HSE06 run on YWO4 in Cmmm, (010) surface, 6.9 Å film finished: theoretical electronic band gap = 0.00 eV
HSE03+SOC run on Hf₂PtSi₂(100) surface in P4/mbm, #127, film thickness 9.5 Å finished: theoretical electronic band gap = 0.00 eV
HSE06 run on Ga₂Al₅As₇ in R3m, #160, Al(Ga)× (site 1 of 2), simulation box of 42 atoms finished: theoretical largest spacing between adjacent energy levels near the Fermi level = 1.965 eV, theoretical occupied-unoccupied gap = 1.965 eV
GGA-PBEsol run on CoCu₅Sn₆(11-20) surface in R-3, #148, film thickness 10.6 Å (remark: doubtful) finished: near-Fermi-level density of states (DOS, window half-width ≈ 0.2 eV) = 0.620 states/eV per atom
r2SCAN+rVV10 run on Ba4Ca8Al3Pb in Cm finished: near-Fermi-level density of states (DOS, window half-width ≈ 0.4 eV) = 0.805 states/eV per atom
PET-OMat-S (machine-learned potential) run on V₂FeNiSn₂ in I-42d, #122, Vac(Sn)×, vs. pure elements, 24 atoms/cell finished: energy of formation = 3.79 eV
r²SCAN run on MnIr₃ in P6₃/mmc, #194 (remark: not the ground state) finished: total magnetic moment per atom = 0.59 Bohr magnetons per atom
HSE06 run on Mg₁₄GaSn in Amm2, #38, V(Mg)× (site 6 of 7), simulation box of 32 atoms finished: near-Fermi-level density of states (DOS, window half-width ≈ 0.4 eV) = 0.334 states/eV per atom
rev-vdW-DF2 run on Ta₃W in P4/mmm, #123 finished: near-Fermi-level density of states (DOS, window half-width ≈ 0.4 eV) = 1.091 states/eV per atom
r²SCAN run on In₂GaAl₃P₆ in P3m1, #156, V(In)× (site 2 of 2), simulation box of 36 atoms finished: largest local magnetic moment (spin contribution) = 0.354 μ_B
SCAN run on Hg₂Al₅In₃Sb₈Te₂ in Pm, #6 (remark: doubtful: it includes the strain energy of another functional's geometry) finished: formation energy referenced to the R3m phases of HgIn₄Sb₄Te and HgAl₄Sb₄Te = 5.487 meV per atom
LDA run on Sn₄Ge₁₀SiC in P1, #1 finished: formation energy referenced to the Cm phases of Sn₂Ge₅Si and Sn₂Ge₅C = 9.860 meV per atom
PET-OMat-S (machine-learned potential) run on Mg2Cd3S4Se in Imm2, (010) surface, 8.2 Å film finished: E_surf = 0.40 J m-2
HSE06+D3 run on Sc₂BiSbTe₆ in Cm, #8, 2D sheet, N = 2 layers finished: energy of cleavage = 0.23 J m-2
SevenNet-l3i5 (machine-learned potential) run on Zr2Sn2S3Se5 in P3m1, neutral Sn-on-S antisite (site 3 of 3), 36-atom cell, from the pure elements (remark: doubtful: it includes the strain energy of another functional's geometry) finished: energy of formation = 2.84 eV
HSE06 run on Ba₂SrZn₃O₆ in C2, #5 finished: theoretical density = 5.567 g/cc, mean distance to the closest neighbouring atom = 2.091 Å, a-axis length = 10.07 Å, lattice constant b = 5.837 Å, c-axis lattice parameter = 6.640 Å, conventional unit cell angle β = 91.20 degrees
r²SCAN run on V₂Rh₃(001) surface in Immm, #71, film thickness 20.6 Å finished: theoretical electronic band gap = 0.00 eV
HISS run on MnBiS₂Br(100) surface in C2/m, #12, film thickness 12.5 Å (remark: not the ground state) finished: ionisation energy = 5.47 eV
GGA-PBEsol run on W2MoAl3N6 in P3m1, neutral N vacancy (site 4 of 6), 48-atom cell finished: mean outward NN displacement Δr around the defect = -0.086 Å, maximum host-atom displacement Δr_max = 0.096 Å
r²SCAN run on NaTl2CrCl6 in P-3m1, (10-10) surface, 17.9 Å film finished: electron affinity χ = 4.11 eV
HSE06 run on CaPt₃PdB in P6/mmm, #191 finished: near-Fermi-level density of states (DOS, window half-width ≈ 0.4 eV) = 0.321 states/eV per atom
HSE06 run on Pt₂PdSi₄ in R-3m, #166, Ir(Pt), 1 of 8 replaced (remark: doubtful: it includes the strain energy of another functional's geometry) finished: substitutional energy = -0.14 eV
HSE06 run on GaAlBN₃ in Cmc2₁, #36, V(N)× (site 1 of 3), vs. pure elements, 24 atoms/cell (remark: doubtful: it includes the strain energy of another functional's geometry) finished: energy of formation = 4.95 eV
GGA-PBEsol run on TaNb₂Fe₈Al in P3m1, #156, Co(Fe) (site 2 of 4), 1 of 24 replaced (remark: doubtful) finished: near-Fermi-level density of states (DOS, window half-width ≈ 0.4 eV) = 1.185 states/eV per atom, spin polarization near EF = -0.93 %, total spin magnetic moment of the cell = 12.36 μ_B, largest local magnetic moment (spin contribution) = 1.111 μ_B
optB88-vdW run on Ti₃Ru₂Cu in P4/mmm, #123, Au(Cu), 1 of 4 replaced finished: near-Fermi-level density of states (DOS, window half-width ≈ 0.4 eV) = 0.689 states/eV per atom
GGA-PBEsol run on YCo₂AlC in Cmcm, #63 finished: Debye temperature derived from elastic moduli = 486.6 K
r²SCAN run on ZnSe in R3m, #160, Al(Zn) (site 1 of 3), 1 of 12 replaced finished: a-axis length = 4.025 Å, c-axis lattice parameter = 29.65 Å, average bond length at the dopant site (4 nearest neighbors) = 2.437 Å, lattice volume change on a per-atom basis = 1.605 %
r²SCAN run on Ba₈SnGe₃P₈ in P1, #1 (remark: doubtful) finished: reciprocal of the direction-averaged inverse hole effective mass = 1.112 m0
EV93 run on MgPb₂S₂Se(11-20) surface in P3m1, #156, film thickness 8.1 Å finished: electron affinity χ = 2.49 eV
HSE06 run on Sc₆GeTe₅(010) surface in C2/m, #12, film thickness 12.2 Å finished: vacuum work function = 3.17 eV
PET-OMat-S (machine-learned potential) run on Mg6GaAl in P4/mmm, Ge substituting for Al, 1 in 4 finished: substitutional energy = -0.33 eV
r²SCAN run on Ti₃Al in I4/mmm, #139, Bᵢ×, simulation box of 36 atoms finished: maximum host-atom displacement Δr_max = 0.151 Å